DFT (PBE) gives Nb$_2$Pd$_3$Se$_8$ [Pbam] (-3.6% biaxial strain in the (010) plane) (remark: doubtful: the gap is so narrow that the bands may be inverted) a reciprocal of the direction-averaged inverse hole effective mass of 0.979 m0.